Calculations on the (01-12) surface of TbHf2Co9 [R-3m] with DFT-r2SCAN yield a γ_surf of 2.2 J/m2.
Calculations on a Sr2NbMoO6(100) slab [C2/m] with r2SCAN+rVV10 yield a γ_surf of 1.6 J/m2.
Calculations on a NaCdGe(10-2) slab [P2_1/c] with DFT-r2SCAN yield a γ_surf of 0.5 J/m2.
Calculations on a GaAl4Sb5(010) slab [Imm2] with r2SCAN+rVV10 yield a γ_surf of 0.7 J/m2.